We ran DFT-PBEsol on Cu2HgSiS4 [Pc] and found that its formation energy is -0.44 eV/atom. When Sr2LaFe2RuO9 [P-3m1] is calculated with vdW-DF-C09 (remark: doubtful: it includes the strain energy of another functional's geometry), the formation energy is -2.51 eV/atom. When ordered Ba0.5Sr0.5Mg2 [F-43m] is calculated with DFT (LDA), the formation energy is -0.11 eV/atom. We ran PET-OMAD-S (machine-learned potential) on LaRu2BGe2 [P4/mmm] and found that its formation energy is -0.58 eV/atom.